First-principles data

Mg2SnS3O [Cm], [001], [010] shear strain component = +5.4% by r2SCAN+D3(BJ) -> energy difference ΔE with respect to the unstrained lattice 3.696 meV per atom, shearing stress (τ) 1.047 GPa
Sr2MnO3 [Immm], under uniaxial strain of -1% in the [010] direction by SevenNet-0 (machine-learned potential) -> energy difference ΔE with respect to the unstrained lattice 0.601 meV per atom, uniaxial normal stress (compression negative) -1.239 GPa
TiFe2Co2Au [Imm2], (001) biaxial strain, ε = +2% by EAM (force field) -> energy difference ΔE with respect to the unstrained lattice 7.645 meV per atom, average of the two in-plane principal stresses (tension taken as positive) 4.475 GPa
rhombohedral BaTiO3 [R3m], under uniaxial strain of +0.5% in the [11-20] direction by r²SCAN -> energy difference ΔE with respect to the unstrained lattice 0.097 meV per atom, uniaxial normal stress (compression negative) 0.656 GPa